Computed values

At the r²SCAN on r²SCAN+rVV10 geometries level, a C atom (bonded to 2 H, C and Ru, and to W of the surface) of intact adsorbed RuCpEt(CO)2 on pristine W(110) (coverage 0.88 per nm²) shows a Bader charge of C (ground state) of -0.26 e, a Bader charge of C (with the core hole, counting its charge) of -1.08 e and an adsorbate's gain of Bader electrons with the core hole (which overstates the charge transfer) of 0.76.

At the harmonic transition-state theory on rev-vdW-DF2 level, CpRu(CO)2Et* → CpRu(CO)2(C2H4)* + H* on Ru(0001) with 3.1 C2H5 per nm² preadsorbed (1.59 nm² cell) (remark: this method missed its lab check on clean surfaces' barriers; the barrier may be too high, as the path starts above the reactants' lowest state; any barrier to entering the layer is left out; may be too fast, as any rise to the separated fragments isn't counted) shows a log10 of the reaction probability per collision from the gas (300 °C, if the layer doesn't block it) of 0.0.

According to TASK on r²SCAN+rVV10 geometries, (0001)-oriented wurtzite Al0.67Sc0.33N between short-circuited titanium-terminated TiN(111) electrodes (8 cation planes thick, ordered alloy with zigzag chains of the rarer cation, rock-salt TiN strained to fit the film, abrupt single-domain model, with Nb in place of the metal of the electrode's first plane at its top interface, polarized away from the top interface) (remark: not checked against measurements; the electrode is strained by up to 5.6%) has an out-of-plane electric field in the film (negative if it opposes the polarization) of 6.3 MV/cm.

According to r²SCAN, Pb dopant on the Ge lattice site at the Shockley partial with 90° between its line and Burgers vector in germanium in Fd-3m (Burgers vector 1/6⟨112⟩, line along ⟨110⟩, glide plane (111), core structure: glide set, with the double-period reconstruction, one defect per 16.1 Å of line) has a distance from Pb to its nearest atom (in the bulk, charge 0) of 2.64 Å, a Löwdin charge of Pb (in the bulk, charge 0) of 0.17 e and a relaxation volume (in the bulk, charge 0) of 15.2 Å³.

According to r²SCAN+rVV10 + harmonic transition-state theory on rescaled rev-vdW-DF2 geometries and vibrations, inward hopping of F atoms at the Ti5Si3(0001) surface with Si/Ti termination (2.1 F atoms/nm², from its most stable site up to 2.15 Å deep to that 2.15 to 4.3 Å deep) (remark: not checked against measurements; the slab may have a lower magnetic state; not fully relaxed) has a log10 of the rate constant in s⁻¹ (200 °C) of -6.5, a log10 of the rate constant in s⁻¹ (300 °C) of -3.2 and a log10 of the rate constant in s⁻¹ (400 °C) of -0.8.

At the rev-vdW-DF2 level, the elementary step RuF4* → RuF3* + F* on the Al termination of RuAl(100) at 7.4 nm⁻² C precoverage (1.07 nm² cell) (remark: the layer has a lower arrangement that the search missed; the surface itself rearranges; counts from the reactant's rearranged layer; the search may have missed a lower arrangement of the layer; further bonds break past the saddle) shows a zero-point correction to the forward barrier of -0.03 eV.

At the r²SCAN level, an Ag_Mg center in ordered Mg0.25Zn0.75Se in P-43m (an ordered alloy) (remark: this charge state isn't settled) shows a distance from the Ag atom to its nearest neighbour, Se (charge +1) of 2.56 Å and a displacement of the Ag atom from the lattice site (charge +1) of 0.12 Å.

According to harmonic transition-state theory on RPBE//rev-vdW-DF2, the reaction PtCl2(CO)2* → PtCl2(CO)* + CO* on Si-terminated PtSi(011) (axes b < a < c) precovered with 3.8 N(CH3)2 per nm² (1.58 nm² cell) (remark: an adsorbed state may be short-lived; it may split as it lands; DFT didn't follow the whole path; may be too fast, as any rise to the separated fragments isn't counted; the reactant is unbound in this method, so this means little) has a log10 of the forward rate constant in s⁻¹ (200 °C) of 5.7, a log10 of the forward rate constant in s⁻¹ (300 °C) of 7.1 and a log10 of the forward rate constant in s⁻¹ (400 °C) of 8.1.

At the HSE06 level, a Si_Zr-O_i pair in monoclinic zirconium oxide (charge -1, spin 1/2, about C1 symmetry, nucleus: O with 3 Zr at 2.01 to 2.16 Å and 1 O at 2.29 Å, 2.29 Å from the atom with the most spin) (remark: this charge is never the stable one) shows a net p spin on the atom (in its PAW sphere) of 0.022 electrons.

According to RPBE//r²SCAN+rVV10, the reaction S (adatom) + Si (top layer) → S (top layer) + Si (adatom) (an adatom's exchange into the top layer) on clean Si(001)-2×1 with −1.5% in-plane biaxial strain (2.29 nm² cell) (remark: not checked against measurements; a bare dimer is flat rather than buckled in some state) has an activation barrier (largest rise from a minimum to a saddle) of 1.71 eV and a reverse barrier (largest rise from a minimum to a saddle) of 0.95 eV.

At the PBEsol level, a kink in the [-111]-directed step bounding the (211) terrace of molybdenum in Im-3m (unreconstructed, from the vicinal (15 5 8) surface with kinks 8.1 Å apart and terraces 10.6 Å wide) (remark: not checked against measurements; not converged with the slab's thickness or the k-mesh; depends on the convention for the step's length, here its perpendicular projection) shows a kink formation energy (of one of its two sorts of kink) of 340 meV.

According to TASK on r²SCAN geometries, MgZnO2(Pmc21):H_O 6.25%, 2.6×10²¹ cm⁻³ (ordered alloy, periodic array of neutral dopants, site beside 2 Mg and 2 Zn, at the undoped r2SCAN lattice, site symmetry m, no spin-orbit coupling) (remark: the same calculation in HSE06 missed its lab check; another form is close in energy, and other methods may prefer it) has a rise of the absorption edge (undoped host with as many electrons in rigid bands) of 1.508 eV, an optical effective mass (undoped host with as many electrons in rigid bands) of 0.599 m_e and a unscreened plasma energy (undoped host with as many electrons in rigid bands) of 2.47 eV.